Calculated properties

At the HSE level, interstitial Se inside the layer in free-standing monolayer 1T-PtSe2 (remark: a further charge may be stable) shows a most stable charge with Fermi level in mid gap of 0.00 e, a highest stable charge of 1 e and a lowest stable charge of -1 e.